PBEsol+DMFT run on NbW7 [#123], at 16 GPa finished: computed energy gap = 0.00 eV
GAM run on Ga2AlAs2Bi [P3m1] (remark: without LO-TO splitting) finished: ω_max(Γ) = 328 1/cm